TiPt7 in I4/mmm by vdW-DF2 → near-Fermi-level density of states (DOS, window half-width ≈ 0.2 eV) 0.939 states/eV per atom
Cd5S3SeTe in R3m by rSCAN → near-Fermi-level density of states (DOS, window half-width ≈ 0.2 eV) 0.111 states/eV per atom
Ag2SnSbSe4 in P2/m, -3.6% biaxial (001) strain at constant perpendicular cell length by r²SCAN → near-Fermi-level density of states (DOS, window half-width ≈ 0.2 eV) 0.186 states/eV per atom, strain-induced change in total energy 30.18 meV per atom, average in-plane stress (tensile positive) -6.216 GPa
Cu5Zn4In in P4/mmm, uniaxial [110] strain of -1.6% by r2SCAN-L → near-Fermi-level density of states (DOS, window half-width ≈ 0.2 eV) 0.226 states/eV per atom
Hg2BeTe3 in I4/mmm by OFR2 → near-Fermi-level density of states (DOS, window half-width ≈ 0.2 eV) 0.499 states/eV per atom
RhCo5 in P-62m by HSE (remark: doubtful: it relaxed to a cell whose proportions differ from the given one's by over 8%) → near-Fermi-level density of states (DOS, window half-width ≈ 0.2 eV) 0.439 states/eV per atom, spin polarisation of the electronic states near the Fermi level -46.88 %, highest spin moment of any atom 2.117 μ_B
Co3Ag2Cu in C2/m by SCAN+rVV10 → near-Fermi-level density of states (DOS, window half-width ≈ 0.2 eV) 0.509 states/eV per atom, spin polarisation of the electronic states near the Fermi level -49.87 %, highest spin moment of any atom 1.941 μ_B
rock-salt GaTe in Fm-3m, +0.75% uniaxial strain along [001] by rSCAN → near-Fermi-level density of states (DOS, window half-width ≈ 0.2 eV) 0.394 states/eV per atom, average Fermi velocity 11.41 10⁵ m/s, strain-induced change in total energy 0.155 meV per atom, applied uniaxial stress (σ > 0 for tension) 0.431 GPa
SrWNiAs2 in I-4m2 by GGA-PBEsol → near-Fermi-level density of states (DOS, window half-width ≈ 0.2 eV) 0.769 states/eV per atom
Hf2RhZn3 in P4mm by r²SCAN → near-Fermi-level density of states (DOS, window half-width ≈ 0.2 eV) 0.610 states/eV per atom
Ba2Pd2Ag in C2/c by PBEsol+SOC → near-Fermi-level density of states (DOS, window half-width ≈ 0.2 eV) 0.448 states/eV per atom
LaRuSi2 in Cmcm by HSE → near-Fermi-level density of states (DOS, window half-width ≈ 0.2 eV) 0.324 states/eV per atom, Hill shear modulus 79.62 GPa, Hill-averaged Young's modulus 195.8 GPa, VRH Poisson's ratio 0.230, longitudinal sound speed in the polycrystalline material 5.914 km/s, transverse acoustic velocity vT in polycrystalline form 3.504 km/s
Pd7Cd in Fm-3m, -1.2% (110) biaxial strain by LDA → near-Fermi-level density of states (DOS, window half-width ≈ 0.2 eV) 1.457 states/eV per atom
GeSi6C in Amm2, +0.75% uniaxial strain along [001] by optB88-vdW → near-Fermi-level density of states (DOS, window half-width ≈ 0.2 eV) 0.074 states/eV per atom
WPbS2Se2 in P3m1 by rev-vdW-DF2 → near-Fermi-level density of states (DOS, window half-width ≈ 0.2 eV) 0.381 states/eV per atom
Na2WBr6 in Fm-3m by BEEF-vdW → near-Fermi-level density of states (DOS, window half-width ≈ 0.2 eV) 1.125 states/eV per atom
Pd2CuIn in P4/mmm, +2% (110) biaxial strain by HSE → near-Fermi-level density of states (DOS, window half-width ≈ 0.2 eV) 0.169 states/eV per atom, average Fermi velocity 6.847 10⁵ m/s
CaMg2Ir in Cmcm by HSE12s → near-Fermi-level density of states (DOS, window half-width ≈ 0.2 eV) 0.361 states/eV per atom
Pt5Cd in Cmmm by LAK → near-Fermi-level density of states (DOS, window half-width ≈ 0.2 eV) 0.912 states/eV per atom
HfZr2S3Te3 in Cm, -2.4% (001) biaxial strain by LDA → near-Fermi-level density of states (DOS, window half-width ≈ 0.2 eV) 0.198 states/eV per atom
CrPTe3 in C2/m, +1% (001) biaxial strain by LDA → near-Fermi-level density of states (DOS, window half-width ≈ 0.2 eV) 0.352 states/eV per atom, spin polarisation of the electronic states near the Fermi level 1.07 %, highest spin moment of any atom 3.276 μ_B
Co6Cu in C2/m by SOGGA11 → near-Fermi-level density of states (DOS, window half-width ≈ 0.2 eV) 1.153 states/eV per atom, spin polarisation of the electronic states near the Fermi level -70.40 %, highest spin moment of any atom 1.597 μ_B
BaAu5 in P6/mmm by LDA (remark: doubtful) → near-Fermi-level density of states (DOS, window half-width ≈ 0.2 eV) 0.436 states/eV per atom
Co4Pt3Mn2 in C2/m, -1.2% (001) biaxial strain by HSE → near-Fermi-level density of states (DOS, window half-width ≈ 0.2 eV) 0.303 states/eV per atom, spin polarisation of the electronic states near the Fermi level -30.11 %, highest spin moment of any atom 3.937 μ_B